Computed values

crystal & space group & system & functional & remark & result \\
\hline
Ag2BaS4Sn & I222 & - & r2SCAN & - & high-frequency dielectric constant ε_∞ (r2SCAN) 6.15 \\
LaLu3S6 & P2_1/m & - & a calculation of effective masses (r2SCAN on HSE06's structure, without spin-orbit coupling) & - & energy separation between the CBM and the opposite-spin conduction band edge 0.00 eV; energy of the next band above the CBM at the same k-point, relative to the CBM 1.00 eV; minimum splitting between the top two valence bands near the VBM 0.35 eV; minimum eigenvalue of the hole effective-mass tensor 0.31 mₑ; maximum eigenvalue of the hole effective-mass tensor 1.57 mₑ; splitting between the spin-up and spin-down valence band maxima 0.00 eV \\
YSb3Se6 & P21/m & - & r2SCAN+rVV10 & - & bulk modulus B 32 GPa \\
NbNi6Zr & P-6m2 & - & r2SCAN & - & total magnetic moment per atom 0.00 Bohr magnetons per atom \\
C49 HfSi2 & Cmcm & - & RPA on RPBE's orbitals, for r2SCAN+rVV10's lowest face & - & surface formation energy calculated within the random-phase approximation (RPA) 1.59 J/m2 \\
BrNi2Te4 & Cmcm & (041)-oriented surface & r2SCAN+rVV10 & - & γ_surf 0.28 J/m2 \\
AsCuMg & Pnma & - & PBEsol & - & E_f -0.37 eV per atom \\
Al3B2Ru4 & P4/mmm & (110)-oriented surface & r2SCAN & on (110), with the saddle 0.30 eV below the gas & E_a(H2O(g) dissociative adsorption, r2SCAN) 0.00 eV \\
Cd8Hg3ReTe12 & P1 & - & r2SCAN+rVV10 & - & maximum local magnetic moment 1.72 μ_B; spontaneous magnetization 0.04 T \\
BaN8OSi6 & Imm2 & - & HSE06 & - & computed energy gap 5.62 eV \\
TbCoC2 & Amm2 & - & r2SCAN & - & E_f -0.39 eV per atom \\
LiBC & P-6m2 & (0001) surface & r2SCAN & - & WF 1.86 eV \\